Calculated properties

Hf4Co7Ge6 (Im-3m) | DFT (r2SCAN) | occupation n_4p per Ge atom 3.1 | band center ε_4p − EF of occupied Ge states -4.15 eV